AlN (aluminum nitride), defect pair of substitutional Ti on the Al site and substitutional Si on the Al site, charge -1, spin 3/2, about C1 symmetry, nucleus: Al with 4 N at 1.89 to 1.96 Å, 2.87 Å from the atom with the most spin by hybrid DFT (HSE06) (remark: the isotropic part lacks core polarization) -> principal ²⁷Al hyperfine value (smallest in size) 10.6 MHz, principal ²⁷Al hyperfine value (middle in size) 10.9 MHz, principal ²⁷Al hyperfine value (largest in size) 23.0 MHz
θ-alumina, defect pair of the Al vacancy and substitutional N on the O site, charge 0, spin 1, on the Al site with 4 O at a mean 1.77 Å and the O site with 3 Al at a mean 1.83 Å, about Cs symmetry, nucleus: Al with 6 O at 1.89 to 1.98 Å, part of the defect, 3.75 Å from the atom with the most spin by hybrid DFT (HSE06) (remark: the isotropic part lacks core polarization) -> principal ²⁷Al hyperfine value (smallest in size) -0.41 MHz, principal ²⁷Al hyperfine value (middle in size) -0.45 MHz, principal ²⁷Al hyperfine value (largest in size) 0.65 MHz